Relaxed structures from a DFT study of interstitial Cu in MgZn3Se4 (P-43m)

They can include metastable forms and reference structures, such as a clean host or a free molecule. Learned potentials proposed many of the starting structures, and made any amorphous part.

A periodic cell (CuMg6Se24Zn18, charge +1), relaxed in r2SCAN:
49
Lattice="-5.7376 -5.7376 5.7376 -5.7376 5.7376 5.7376 -5.7376 0 -11.4751" pbc="T T T"
Se -7.212 1.441 -7.222
Zn -8.617 -2.873 -5.88
Mg -5.649 0.032 -5.83
Zn -8.602 2.836 -5.754
Se -10.075 -4.304 -4.294
Se -7.162 -1.405 -4.311
Se -10.002 1.454 -4.291
Cu -8.066 -3.4 -3.408
Zn -11.528 -2.857 -2.861
Zn -8.609 0.033 -2.868
Zn -2.832 -0.013 -2.886
Zn -11.477 2.842 -2.911
Zn -5.72 2.843 -2.883
Se -9.976 -1.499 -1.497
Se -4.227 -1.46 -1.459
Se -12.928 1.439 -1.503
Se -7.18 1.456 -1.483
Se -9.992 4.203 -1.48
Se -7.168 -4.309 -1.41
Zn -8.605 -2.869 0.042
Mg -11.451 -0.007 -0.027
Mg -5.726 -0.009 -0.012
Zn -8.558 2.841 -0.002
Se -12.903 -1.505 1.423
Se -9.966 1.433 1.444
Se -9.991 -4.295 1.466
Se -7.181 -1.478 1.456
Se -4.261 1.453 1.45
Se -7.183 4.253 1.456
Zn -2.866 -0.013 2.833
Zn -5.735 -2.896 2.85
Zn -14.327 -0.155 2.855
Zn -8.566 -0.022 2.863
Zn -5.726 2.836 2.853
Zn -11.321 2.864 2.868
Se -9.968 -1.509 4.232
Se -4.285 -1.46 4.234
Se -4.239 4.231 4.238
Se -7.188 -4.282 4.254
Se -7.19 1.454 4.258
Zn -8.594 -2.904 5.728
Mg -5.739 -0.009 5.731
Zn -8.583 2.836 5.73
Mg -5.758 5.649 5.651
Mg -11.378 -0.092 5.755
Se -7.208 -1.479 7.18
Se -9.995 1.46 7.192
Se -7.197 4.253 7.193
Zn -8.608 -0.021 8.576

A periodic cell (CuMg6Se24Zn18, charge -1), relaxed in r2SCAN with forces of up to 0.18 eV/Å left:
49
Lattice="-5.7376 -5.7376 5.7376 -5.7376 5.7376 5.7376 -5.7376 0 -11.4751" pbc="T T T"
Zn -8.592 0.007 -8.558
Se -10.003 -1.458 -7.16
Se -7.264 1.523 -7.13
Zn -8.618 -2.952 -5.71
Mg -11.466 0.031 -5.692
Mg -5.74 0.026 -5.746
Zn -8.602 3.061 -5.709
Se -7.21 -1.458 -4.279
Se -9.953 1.522 -4.295
Se -13.009 -1.33 -4.186
Se -10.167 -4.046 -4.114
Zn -11.37 3.024 -2.971
Zn -5.733 -2.844 -2.87
Zn -8.612 0.009 -2.874
Zn -2.796 -0.026 -2.838
Zn -11.603 -2.684 -2.709
Zn -14.403 0.075 -2.677
Zn -5.589 2.713 -2.73
Se -12.816 1.653 -1.562
Se -7.204 -4.245 -1.49
Se -4.25 -1.467 -1.461
Se -9.949 4.394 -1.522
Se -10.012 -1.362 -1.37
Se -7.212 1.414 -1.409
Zn -8.657 2.886 -0.062
Zn -8.606 -2.86 -0.003
Mg -5.733 -0.046 0.027
Mg -17.091 0.067 0.022
Cu -14.347 0.018 0.054
Mg -11.599 0.052 0.054
Se -1.462 -1.377 1.422
Se -7.231 4.249 1.408
Se -9.926 -4.333 1.476
Se -7.226 -1.467 1.501
Se -4.247 1.421 1.454
Se -10.024 1.492 1.463
Se -12.744 -1.617 1.632
Zn -14.293 0.067 2.677
Zn -5.851 2.744 2.767
Zn -5.747 -2.841 2.909
Zn -8.668 -0.016 2.881
Se -4.442 4.162 4.165
Se -7.182 -4.252 4.316
Se -7.262 1.423 4.293
Se -9.974 -1.486 4.367
Zn -8.548 -2.848 5.829
Mg -11.479 0.036 5.751
Zn -8.603 2.879 5.77
Se -10.02 1.502 7.252

A periodic cell (CuMg6Se24Zn18, atomic moments summing to 0.6 μB), relaxed in r2SCAN:
49
Lattice="-5.7376 -5.7376 5.7376 -5.7376 5.7376 5.7376 -5.7376 0 -11.4751" pbc="T T T"
Zn -8.615 0.009 -8.572
Se -10.017 -1.452 -7.171
Se -7.233 1.492 -7.164
Mg -11.49 -5.69 -5.713
Zn -8.611 -2.858 -5.718
Mg -11.477 0.028 -5.705
Mg -5.733 0.026 -5.728
Zn -8.606 2.923 -5.716
Se -7.197 -1.455 -4.266
Se -9.979 1.492 -4.266
Se -10.077 -4.171 -4.198
Se -12.976 -1.394 -4.222
Zn -5.726 -2.846 -2.859
Zn -8.59 0.012 -2.864
Zn -11.407 2.963 -2.922
Zn -11.553 -2.756 -2.765
Zn -14.38 0.047 -2.807
Zn -2.844 -0.003 -2.849
Zn -5.641 2.8 -2.78
Se -7.194 -4.24 -1.467
Se -4.267 -1.448 -1.453
Se -12.886 1.549 -1.488
Se -9.978 4.336 -1.477
Se -9.986 -1.42 -1.423
Se -7.208 1.463 -1.438
Zn -8.59 -2.856 0.017
Mg -11.461 0.041 0.03
Mg -5.735 0.004 0.023
Zn -8.614 2.89 -0.014
Cu -14.344 0.031 0.052
Se -9.966 -4.284 1.475
Se -12.854 -1.506 1.531
Se -7.209 -1.448 1.492
Se -1.485 -1.43 1.47
Se -9.994 1.503 1.485
Se -4.258 1.463 1.48
Se -7.216 4.282 1.451
Zn -14.314 0.044 2.836
Zn -5.813 2.81 2.822
Zn -5.752 -2.844 2.897
Zn -8.624 0.004 2.887
Se -7.214 -4.238 4.293
Se -9.988 -1.452 4.329
Se -7.236 1.461 4.301
Se -4.348 4.25 4.258
Zn -8.591 -2.848 5.79
Mg -11.476 0.03 5.756
Zn -8.62 2.883 5.756
Se -10.023 1.502 7.239

A periodic cell (CuMg6Se24Zn18, charge +2, atomic moments summing to 0.7 μB), relaxed in r2SCAN:
49
Lattice="-5.7376 -5.7376 5.7376 -5.7376 5.7376 5.7376 -5.7376 0 -11.4751" pbc="T T T"
Se -7.201 1.434 -7.217
Zn -8.635 -2.901 -5.92
Mg -5.645 0.026 -5.815
Zn -8.594 2.837 -5.769
Se -10.06 -4.294 -4.284
Se -7.191 -1.409 -4.286
Se -9.998 1.466 -4.297
Cu -8.088 -3.369 -3.408
Zn -11.55 -2.841 -2.856
Zn -2.825 -0.008 -2.883
Zn -11.474 2.842 -2.91
Zn -5.709 2.832 -2.882
Zn -8.631 0.055 -2.847
Se -9.981 -1.501 -1.501
Se -4.221 -1.455 -1.46
Se -12.921 1.433 -1.508
Se -7.178 1.462 -1.481
Se -9.998 4.201 -1.475
Se -7.191 -4.284 -1.432
Mg -11.452 -0.019 -0.032
Mg -5.722 -0.007 -0.001
Zn -8.562 2.834 -0.003
Zn -8.623 -2.841 0.062
Se -12.899 -1.512 1.423
Se -9.97 1.425 1.437
Se -9.983 -4.297 1.466
Se -7.185 -1.471 1.461
Se -4.245 1.461 1.45
Se -7.195 4.253 1.455
Zn -5.737 -2.891 2.837
Zn -2.861 -0.009 2.834
Zn -5.724 2.842 2.839
Zn -14.309 -0.204 2.866
Zn -8.575 -0.021 2.867
Zn -11.275 2.823 2.905
Se -9.972 -1.507 4.225
Se -4.282 -1.46 4.23
Se -7.189 1.459 4.243
Se -4.231 4.23 4.229
Se -7.172 -4.278 4.257
Zn -8.589 -2.894 5.716
Mg -5.744 -0.007 5.727
Zn -8.571 2.833 5.728
Mg -5.761 5.622 5.651
Mg -11.379 -0.103 5.758
Se -7.212 -1.477 7.18
Se -9.996 1.467 7.184
Se -7.202 4.25 7.202
Zn -8.61 -0.018 8.572

A periodic cell (CuMg12Se48Zn36, charge +1), relaxed in r2SCAN:
97
Lattice="5.7376 11.4751 5.7376 5.7376 5.7376 -11.4751 -5.7376 11.4751 -5.7376" pbc="T T T"
Se 1.456 18.684 -15.747
Zn 2.876 17.219 -14.264
Se 1.462 15.739 -12.936
Se 4.258 24.413 -12.937
Zn 2.874 14.345 -11.473
Mg -0.003 17.207 -11.462
Mg 5.731 17.208 -11.46
Zn 2.859 20.075 -11.462
Mg 5.731 22.944 -11.471
Se 4.265 10.009 -10.02
Se 1.47 12.941 -10.012
Se -1.467 15.728 -9.994
Se 4.256 15.741 -10.003
Se 1.462 18.676 -10.005
Se 7.194 18.688 -10.01
Se 4.259 21.48 -10.009
Se 7.199 24.419 -10.001
Zn 2.882 11.479 -8.612
Zn 8.593 11.478 -8.612
Zn 5.729 14.344 -8.611
Zn 0.076 14.4 -8.641
Zn 2.868 17.215 -8.611
Zn 8.575 17.211 -8.61
Zn 5.722 20.078 -8.61
Zn 2.859 22.945 -8.613
Zn 8.601 22.942 -8.603
Zn 5.727 25.814 -8.6
Zn 5.673 8.668 -8.548
Se 4.268 7.194 -7.207
Se 1.5 9.984 -7.227
Se 7.211 10.001 -7.207
Se -1.449 12.939 -7.187
Se 4.274 12.937 -7.209
Se 7.195 15.74 -7.209
Se 1.484 15.752 -7.185
Se 4.265 18.678 -7.207
Se 9.98 18.698 -7.226
Se 1.464 21.477 -7.211
Se 7.194 21.483 -7.212
Se 4.262 24.417 -7.21
Zn 2.864 20.078 -5.755
Zn 2.889 8.603 -5.731
Cu -2.854 11.492 -5.7
Mg 0.117 11.472 -5.735
Mg 5.737 11.472 -5.735
Zn 2.898 14.344 -5.736
Zn 8.581 14.336 -5.74
Zn -2.864 14.426 -5.734
Mg 0.002 17.228 -5.736
Mg 5.733 17.21 -5.74
Mg 11.372 17.217 -5.734
Zn 8.586 20.088 -5.744
Mg 5.732 22.952 -5.745
Se 1.475 7.2 -4.274
Se -1.442 10.017 -4.265
Se 4.271 10.005 -4.267
Se 7.198 12.94 -4.268
Se 4.27 15.749 -4.261
Se 9.981 15.725 -4.256
Se -1.458 15.757 -4.259
Se 1.469 18.694 -4.261
Se 7.207 18.678 -4.273
Se 4.272 21.473 -4.275
Se 1.493 12.967 -4.249
Zn 2.878 5.74 -2.866
Zn 5.734 8.6 -2.869
Zn 2.888 11.48 -2.862
Zn 5.731 14.336 -2.871
Zn 0.011 14.356 -2.86
Zn 2.86 17.203 -2.87
Zn 8.589 17.206 -2.865
Zn -0.068 20.036 -2.917
Zn 5.745 20.073 -2.88
Zn 2.878 22.958 -2.937
Zn 0.08 8.558 -2.806
Se 1.462 4.28 -1.476
Se -1.466 7.21 -1.477
Se 4.264 7.208 -1.466
Se 1.479 10.025 -1.46
Se 4.271 12.947 -1.461
Se -1.458 12.955 -1.459
Se 1.469 15.749 -1.464
Se 7.199 15.737 -1.468
Se 4.276 18.678 -1.475
Se 1.463 21.499 -1.457
Mg 0.004 5.751 0.002
Zn 2.868 8.602 -0.002
Mg 5.738 11.47 -0.008
Zn 2.862 14.34 -0.003
Zn 8.606 14.343 -0.011
Mg 5.735 17.202 0.002
Zn 2.88 20.017 0.005
Se 1.469 7.213 1.467
Se 4.258 10.019 1.468
Se 7.199 12.95 1.464
Se 4.26 15.745 1.471
Zn 5.729 14.351 2.861

A periodic cell (CuMg12Se48Zn36, charge +1), relaxed in r2SCAN:
97
Lattice="5.7376 11.4751 5.7376 5.7376 5.7376 -11.4751 -5.7376 11.4751 -5.7376" pbc="T T T"
Se 1.458 15.742 -12.937
Zn 2.863 14.333 -11.477
Mg -0.009 17.205 -11.466
Zn 2.865 20.086 -11.379
Se 4.257 10.018 -10.022
Se 1.465 12.941 -10.011
Se -1.477 15.74 -10.004
Se 4.261 15.738 -10.008
Se 1.454 18.67 -9.994
Se 4.279 21.495 -9.993
Zn 5.64 8.607 -8.607
Zn 2.858 11.477 -8.61
Zn 8.608 11.57 -8.602
Zn 0 14.342 -8.62
Zn 5.733 14.352 -8.6
Zn 2.874 17.207 -8.602
Zn 5.736 20.077 -8.591
Zn 2.863 22.955 -8.594
Zn 5.729 25.808 -8.606
Se 4.258 7.193 -7.196
Se 1.471 10.002 -7.215
Se 7.191 10.023 -7.194
Se -1.458 12.932 -7.215
Se 4.272 12.938 -7.213
Se 1.471 15.734 -7.212
Se 7.207 15.746 -7.209
Se 4.267 18.676 -7.205
Se 1.469 21.476 -7.207
Se 7.204 21.483 -7.206
Se 4.269 24.418 -7.203
Zn -2.861 14.352 -5.827
Mg 0.052 17.255 -5.778
Zn 2.854 8.604 -5.737
Mg 0.01 11.467 -5.747
Mg 5.7 11.514 -5.691
Zn 2.882 14.345 -5.745
Zn 8.598 14.353 -5.736
Mg 5.738 17.21 -5.735
Zn 2.873 20.08 -5.741
Zn 8.592 20.076 -5.743
Mg 5.733 22.945 -5.737
Se 1.464 7.203 -4.273
Se -1.461 10.004 -4.279
Se 4.264 9.997 -4.269
Se -4.289 12.937 -4.29
Se 1.482 12.933 -4.284
Se 7.213 12.947 -4.266
Se 4.269 15.739 -4.269
Se 10.005 15.742 -4.263
Se -1.449 15.768 -4.282
Se 1.473 18.686 -4.261
Se 7.207 18.681 -4.27
Se 4.268 21.478 -4.269
Zn 2.865 5.739 -2.879
Zn -0.001 8.595 -2.874
Zn 5.73 8.607 -2.856
Zn -2.864 11.402 -2.865
Zn 2.874 11.469 -2.864
Cu -2.848 14.328 -2.863
Zn 0.097 14.346 -2.87
Zn 5.735 14.341 -2.866
Zn 2.882 17.217 -2.874
Zn 8.592 17.204 -2.873
Zn 0.002 20.091 -2.876
Zn 5.736 20.076 -2.876
Zn 2.865 22.943 -2.881
Se 1.456 4.279 -1.478
Se -1.473 7.208 -1.473
Se 4.262 7.201 -1.467
Se 1.469 10 -1.478
Se 4.271 12.938 -1.471
Se 7.206 15.739 -1.47
Se 1.483 15.757 -1.458
Se -1.453 18.694 -1.453
Se 4.273 18.68 -1.469
Se 1.476 21.479 -1.47
Se -1.437 12.931 -1.436
Mg -0.005 5.747 -0.006
Zn 2.876 8.615 -0.004
Mg 5.741 11.472 0.001
Zn 2.886 14.34 0
Zn 8.6 14.338 -0.002
Mg 0.012 17.22 0.012
Mg 5.738 17.207 -0.005
Zn 2.869 20.07 -0.008
Mg 0.057 11.428 0.056
Se 1.459 7.221 1.459
Se 4.267 10.008 1.47
Se 7.206 12.943 1.469
Se 1.476 12.958 1.475
Se 4.271 15.745 1.468
Se 1.475 18.687 1.474
Zn 2.87 11.473 2.87
Zn 5.733 14.338 2.856
Zn 2.867 17.204 2.868
Se 4.269 12.95 4.268
Mg 5.695 11.431 5.694

A periodic cell (CuMg6Se24Zn18, charge +1), relaxed in r2SCAN with forces of up to 0.11 eV/Å left:
49
Lattice="-5.7376 -5.7376 5.7376 -5.7376 5.7376 5.7376 -5.7376 0 -11.4751" pbc="T T T"
Se -7.247 1.468 -7.214
Zn -8.649 -2.89 -5.81
Mg -5.698 0.082 -5.783
Zn -8.631 2.893 -5.768
Se -7.211 -1.444 -4.357
Se -10.005 -4.25 -4.26
Se -10.056 1.515 -4.303
Zn -11.56 -2.893 -2.908
Zn -2.842 -0.001 -2.855
Zn -8.661 0.148 -2.898
Zn -11.513 2.897 -2.876
Cu -8.056 -2.307 -2.308
Se -10.109 -1.448 -1.465
Se -4.262 -1.45 -1.458
Se -12.953 1.467 -1.491
Se -7.212 1.482 -1.47
Se -10.032 4.272 -1.466
Mg -5.744 0.005 0.001
Zn -8.591 2.902 -0.017
Zn -8.632 -2.878 0.125
Mg -11.529 0.075 0.062
Se -10.027 -4.271 1.515
Se -12.959 -1.476 1.452
Se -7.201 -1.452 1.479
Se -1.478 -1.441 1.46
Se -9.96 1.474 1.453
Se -4.29 1.478 1.463
Se -7.209 4.284 1.462
Zn -14.395 -0.042 2.831
Zn -2.9 -0.001 2.849
Zn -11.347 2.878 2.839
Zn -5.751 -2.869 2.878
Zn -11.496 -2.839 2.881
Zn -8.599 -0.001 2.894
Zn -5.746 2.875 2.864
Se -7.218 -4.252 4.272
Se -10.024 -1.453 4.268
Se -4.296 -1.45 4.261
Se -12.936 1.396 4.271
Se -7.213 1.488 4.263
Mg -5.75 -5.719 5.734
Zn -8.635 -2.873 5.73
Mg -5.767 0.005 5.728
Zn -8.594 2.875 5.739
Mg -11.41 -0.001 5.807
Se -7.238 -1.46 7.184
Se -9.991 1.508 7.224
Zn -8.623 -0.008 8.598
Se -10.031 -1.447 10

A periodic cell (CuMg12Se48Zn36, charge +1), relaxed in r2SCAN:
97
Lattice="5.7376 11.4751 5.7376 5.7376 5.7376 -11.4751 -5.7376 11.4751 -5.7376" pbc="T T T"
Se 1.452 15.744 -12.965
Se 4.257 18.673 -12.949
Zn 2.836 14.314 -11.557
Mg -0.02 17.199 -11.496
Zn 2.872 20.093 -11.492
Se 4.269 15.758 -10.086
Se 4.26 9.987 -10.027
Se 1.472 12.952 -10.009
Se -1.49 15.743 -10.025
Se 1.428 18.708 -10.043
Se 7.222 18.695 -9.988
Se 4.263 21.479 -10.013
Zn 5.724 8.593 -8.615
Zn 2.832 11.402 -8.645
Zn -0.078 14.314 -8.645
Zn 5.874 14.324 -8.643
Zn 2.832 17.358 -8.632
Zn 5.739 20.101 -8.613
Zn 2.88 22.943 -8.604
Zn 5.724 25.808 -8.621
Cu 3.41 14.879 -8.061
Se 4.258 7.203 -7.215
Se 1.45 9.989 -7.213
Se 7.196 10.002 -7.22
Se -1.484 12.931 -7.212
Se 4.281 12.861 -7.2
Se 7.219 15.745 -7.206
Se 1.388 15.756 -7.203
Se 4.27 18.696 -7.203
Se 1.465 21.479 -7.218
Se 7.206 21.487 -7.209
Se 4.271 24.416 -7.206
Mg -0.02 11.456 -5.753
Zn -2.882 14.338 -5.75
Zn 8.595 20.064 -5.757
Zn 2.859 8.595 -5.747
Mg 5.807 11.44 -5.669
Zn 8.623 14.33 -5.736
Mg 5.738 17.211 -5.74
Mg -0.031 17.28 -5.672
Zn 2.86 20.103 -5.734
Mg 5.73 22.942 -5.746
Zn 2.845 14.315 -5.602
Se 1.463 7.208 -4.273
Se -1.478 10 -4.275
Se 4.254 10.004 -4.279
Se -4.273 12.945 -4.274
Se 1.432 12.913 -4.251
Se 7.221 12.96 -4.251
Se -1.474 15.737 -4.284
Se 4.273 15.744 -4.259
Se 10.002 15.743 -4.276
Se 1.489 18.694 -4.255
Se 7.199 18.679 -4.276
Se 4.269 21.485 -4.269
Zn 2.852 5.731 -2.878
Zn -0.011 8.602 -2.884
Zn 5.714 8.619 -2.863
Zn -2.877 11.469 -2.887
Zn 2.869 11.46 -2.86
Zn -0.02 14.352 -2.863
Zn -2.859 17.196 -2.868
Zn 8.598 17.205 -2.88
Zn -0.003 20.084 -2.87
Zn 5.717 20.064 -2.875
Zn 2.852 22.938 -2.876
Zn 5.737 14.334 -2.846
Zn 2.86 17.207 -2.85
Se 1.466 4.263 -1.48
Se -1.471 7.19 -1.486
Se 4.264 7.195 -1.479
Se 1.457 9.997 -1.474
Se 4.26 12.934 -1.469
Se 1.46 15.734 -1.473
Se 7.202 15.745 -1.472
Se -1.468 18.672 -1.48
Se 4.262 18.673 -1.464
Se 1.464 21.476 -1.473
Mg -0.015 5.715 -0.021
Zn 2.877 8.609 -0.018
Mg 0.066 11.543 -0.031
Mg 5.74 11.472 -0.003
Zn 2.872 14.346 -0.007
Zn 8.591 14.332 -0.015
Mg 0.001 17.21 -0.002
Mg 5.735 17.208 -0.002
Zn 2.858 20.075 -0.007
Mg 0 22.944 -0.004
Se 1.487 7.172 1.43
Se 4.268 9.997 1.457
Se 7.203 12.939 1.462
Se 4.27 15.737 1.46
Se 1.464 18.678 1.465
Zn 2.865 17.2 2.848
Zn 2.893 11.473 2.859
Zn 5.735 14.336 2.857
Se 4.275 12.938 4.264

A periodic cell (CuMg6Se24Zn18, charge +1), relaxed in HSE06:
49
Lattice="-5.7376 -5.7376 5.7376 -5.7376 5.7376 5.7376 -5.7376 0 -11.4751" pbc="T T T"
Se -7.231 -1.461 -9.97
Se -10.023 -1.446 -7.183
Se -7.208 1.47 -7.188
Zn -8.609 -2.793 -5.717
Mg -11.476 0.023 -5.721
Mg -5.736 0.022 -5.712
Zn -8.604 2.836 -5.716
Se -12.945 -1.443 -4.261
Se -7.191 -1.447 -4.252
Se -10.038 -4.248 -4.248
Se -10.007 1.474 -4.246
Zn -8.581 0.017 -2.854
Zn -11.413 2.947 -2.901
Zn -11.542 -2.784 -2.786
Zn -5.722 -2.845 -2.848
Zn -2.882 0.017 -2.845
Zn -5.656 2.835 -2.789
Se -7.187 -4.244 -1.451
Se -9.979 -1.457 -1.462
Se -7.199 1.497 -1.45
Se -15.76 -1.438 -1.434
Se -4.276 -1.437 -1.441
Se -12.923 1.482 -1.444
Se -10.003 4.292 -1.434
Zn -8.581 -2.851 0.023
Mg -11.379 0.022 0.022
Mg -5.736 0.028 0.022
Mg -0.099 0.025 0.022
Zn -8.586 2.894 0.027
Cu -14.338 0.041 0.053
Se -9.999 -4.249 1.471
Se -12.921 -1.445 1.484
Se -7.198 -1.439 1.481
Se -9.981 1.502 1.496
Se -4.271 1.5 1.491
Se -7.204 4.313 1.485
Zn -5.806 2.843 2.838
Zn -5.751 -2.845 2.886
Zn -14.341 0.027 2.944
Zn -8.587 0.02 2.884
Zn -2.894 0.016 2.892
Se -7.23 -4.234 4.281
Se -10.002 -1.422 4.292
Se -7.206 1.491 4.307
Zn -8.619 -2.841 5.751
Mg -11.474 0.027 5.757
Zn -8.627 2.888 5.751
Se -10.023 1.497 7.225
Zn -8.616 0.026 8.572

A periodic cell (CuMg6Se24Zn18, net moment 1 μB), relaxed in HSE06:
49
Lattice="-5.7376 -5.7376 5.7376 -5.7376 5.7376 5.7376 -5.7376 0 -11.4751" pbc="T T T"
Se -7.196 1.425 -7.233
Zn -8.584 -2.896 -5.902
Zn -8.6 2.787 -5.768
Mg -11.46 -0.031 -5.742
Mg -5.736 -0.003 -5.742
Se -10.012 1.437 -4.288
Se -10.078 -4.249 -4.24
Se -7.237 -1.399 -4.237
Cu -7.664 -3.823 -3.814
Zn -2.816 -0.015 -2.895
Zn -5.71 2.782 -2.876
Zn -11.462 2.866 -2.942
Zn -11.492 -2.81 -2.808
Zn -8.677 0.005 -2.792
Se -12.945 1.447 -1.625
Se -15.707 -1.483 -1.481
Se -4.221 -1.45 -1.464
Se -7.184 1.436 -1.452
Se -7.245 -4.247 -1.404
Se -10.128 -1.367 -1.354
Se -10.034 4.213 -1.436
Zn -8.677 -2.807 0.011
Mg -5.726 -0.022 0.002
Zn -8.534 2.861 0
Mg -11.676 0.195 0.196
Se -4.258 1.455 1.44
Se -7.146 4.275 1.448
Se -9.981 -4.314 1.456
Se -12.944 -1.612 1.47
Se -7.177 -1.492 1.457
Se -9.867 1.453 1.481
Zn -5.715 -2.903 2.827
Zn -2.85 -0.014 2.82
Zn -14.352 -0.172 2.868
Zn -8.528 -0.038 2.885
Zn -11.319 2.859 2.856
Zn -5.702 2.86 2.855
Se -7.171 -4.285 4.247
Se -9.993 -1.494 4.234
Se -4.272 -1.466 4.219
Se -7.152 1.458 4.27
Zn -8.595 -2.899 5.7
Mg -11.446 -0.018 5.686
Zn -8.565 2.854 5.716
Se -9.999 1.455 7.144
Se -7.201 -1.502 7.16
Se -7.179 4.283 7.157
Zn -8.616 -0.044 8.517
Mg -11.44 -0.011 11.434

A periodic cell (CuMg6Se24Zn18, charge +3), relaxed in HSE06:
49
Lattice="-5.7376 -5.7376 5.7376 -5.7376 5.7376 5.7376 -5.7376 0 -11.4751" pbc="T T T"
Se -7.195 1.478 -7.215
Zn -8.725 -2.726 -5.839
Zn -8.62 2.848 -5.76
Mg -5.729 0.041 -5.736
Se -9.934 -4.28 -4.292
Se -12.926 -1.454 -4.26
Se -7.184 -1.465 -4.287
Se -10.015 1.477 -4.273
Se -12.931 4.253 -4.229
Zn -11.476 -2.897 -2.893
Zn -8.594 0.018 -2.902
Zn -2.838 0.015 -2.865
Zn -5.629 -2.728 -2.76
Zn -11.468 2.842 -2.846
Zn -5.719 2.851 -2.847
Se -9.915 -1.548 -1.566
Se -7.228 1.479 -1.479
Se -4.21 -1.393 -1.389
Se -12.952 1.463 -1.352
Se -10.052 4.247 -1.421
Mg -11.355 -0.186 -0.122
Zn -8.592 -2.902 -0.011
Mg -5.763 0.035 0.016
Zn -8.621 2.85 0.002
Se -12.921 -1.451 1.443
Se -7.22 -1.465 1.437
Cu -12.918 1.513 1.445
Se -9.992 -4.258 1.476
Se -10.122 1.465 1.462
Se -4.266 1.485 1.466
Se -7.234 4.265 1.46
Zn -2.854 0.013 2.849
Zn -5.767 -2.879 2.853
Zn -14.396 -0.15 2.928
Zn -8.633 -0.066 2.87
Zn -5.749 2.844 2.852
Se -4.345 -1.385 4.214
Se -12.906 1.454 4.2
Se -7.263 1.48 4.222
Se -7.179 -4.258 4.302
Se -10.01 -1.477 4.286
Se -4.293 4.249 4.269
Zn -8.599 -2.881 5.747
Mg -5.787 0.043 5.733
Mg -5.743 5.683 5.738
Mg -11.448 -0.04 5.765
Zn -8.586 2.845 5.769
Se -9.998 1.469 7.237
Zn -8.63 -0.063 8.628

A periodic cell (CuMg6Se24Zn18, charge +3, net moment 2 μB), relaxed in HSE06:
49
Lattice="-5.7376 -5.7376 5.7376 -5.7376 5.7376 5.7376 -5.7376 0 -11.4751" pbc="T T T"
Zn -8.573 0.035 -8.633
Se -7.19 1.475 -7.22
Zn -8.733 -2.67 -5.831
Zn -8.621 2.841 -5.754
Mg -5.722 0.056 -5.736
Mg -11.453 5.69 -5.717
Se -9.899 -4.285 -4.291
Se -7.183 -1.451 -4.289
Se -10.033 1.471 -4.263
Se -12.947 -1.471 -4.235
Se -12.935 4.236 -4.217
Zn -11.453 -2.897 -2.886
Zn -8.592 0.039 -2.898
Zn -2.819 0.04 -2.867
Zn -5.722 2.843 -2.864
Zn -5.605 -2.672 -2.778
Zn -14.378 -0.05 -2.823
Zn -11.47 2.842 -2.825
Se -9.91 -1.545 -1.575
Se -7.229 1.483 -1.472
Se -4.197 -1.382 -1.38
Se -10.059 4.231 -1.407
Se -12.966 1.448 -1.289
Mg -11.357 -0.218 -0.112
Zn -8.594 -2.901 -0.043
Mg -5.769 0.051 0.001
Zn -8.631 2.847 0.003
Se -12.923 -1.492 1.442
Se -7.231 -1.483 1.443
Se -9.968 -4.264 1.469
Se -10.157 1.445 1.462
Cu -12.926 1.513 1.452
Se -4.269 1.489 1.477
Se -7.242 4.255 1.466
Zn -5.758 -2.874 2.84
Zn -5.751 2.87 2.848
Zn -14.408 -0.205 2.919
Zn -8.655 -0.054 2.851
Se -12.899 1.45 4.132
Se -4.356 -1.375 4.199
Se -7.288 1.469 4.219
Se -7.161 -4.267 4.311
Se -10.009 -1.505 4.285
Se -4.304 4.224 4.282
Zn -8.577 -2.865 5.727
Mg -11.451 -0.035 5.734
Mg -5.786 0.06 5.731
Zn -8.585 2.861 5.773
Se -10.001 1.451 7.237

A periodic cell (CuMg6Se24Zn18, charge -1), relaxed in HSE06 with forces of up to 0.11 eV/Å left:
49
Lattice="-5.7376 -5.7376 5.7376 -5.7376 5.7376 5.7376 -5.7376 0 -11.4751" pbc="T T T"
Se -9.917 -1.564 -7.19
Se -7.216 1.434 -7.246
Zn -8.348 -3.051 -5.867
Zn -8.592 2.787 -5.769
Mg -11.394 -0.085 -5.743
Mg -5.77 0.042 -5.709
Se -10.013 1.454 -4.301
Se -10.147 -4.254 -4.165
Se -7.26 -1.267 -4.178
Cu -7.711 -3.847 -3.752
Zn -11.46 2.899 -2.996
Zn -2.834 -0.031 -2.893
Zn -5.717 2.771 -2.89
Zn -11.479 -2.767 -2.749
Zn -8.716 0.045 -2.732
Se -12.886 1.361 -1.814
Se -15.708 -1.467 -1.489
Se -4.255 -1.505 -1.522
Se -7.314 -4.243 -1.37
Se -7.168 1.459 -1.424
Se -10.078 4.207 -1.398
Se -10.204 -1.274 -1.271
Zn -8.716 -2.754 -0.008
Mg -5.712 -0.052 -0.025
Mg -17.163 0.027 -0.032
Zn -8.513 2.887 0.006
Mg -11.901 0.474 0.386
Se -4.256 1.426 1.436
Se -9.963 -4.296 1.457
Se -12.951 -1.621 1.475
Se -7.141 -1.515 1.461
Se -9.753 1.403 1.457
Se -7.12 4.297 1.455
Zn -11.355 2.794 2.687
Zn -5.666 -2.9 2.847
Zn -2.864 -0.05 2.845
Zn -14.396 -0.192 2.871
Zn -8.467 -0.059 2.899
Zn -5.689 2.854 2.853
Se -7.168 -4.293 4.226
Se -9.99 -1.492 4.226
Se -7.097 1.437 4.295
Mg -11.474 0.003 5.642
Zn -8.599 -2.922 5.684
Zn -8.569 2.853 5.676
Se -7.187 -1.542 7.123
Se -10.015 1.45 7.1
Se -7.198 4.304 7.111
Zn -8.636 -0.08 8.425
